compound	space group	theory	remark	highest-frequency Γ mode without LO–TO splitting [cm-1]
BaSrMgB₂S₆	Cm	r2SCAN	without LO-TO splitting	861